First-principles data

When cubic perovskite KNbO₃ (uniaxial [001] strain of +3%, laterally clamped) is calculated with hybrid DFT (HSE06) (remark: doubtful: two programs disagree under PBEsol), the 193 nm extinction coefficient is 1.481.